First-principles data

| formula | symmetry | case | functional | nearest-neighbor Pd-N distance (charge state +2) [angstrom] | displacement of Pd from the lattice site in charge state +2 [angstrom] | nearest-neighbor Pd-N distance (charge state +1) [angstrom] | displacement of Pd from the lattice site in charge state +1 [angstrom] | nearest-neighbor Pd-N distance (charge state 0) [angstrom] | displacement of Pd from the lattice site in charge state 0 [angstrom] |
|---|---|---|---|---|---|---|---|---|---|
| β-Si3N4 | P63/m | silicon-site palladium (Pd_Si) | DD-RSH-CAM | 1.85 | 0.16 | 1.85 | 0.23 | 1.87 | 0.25 |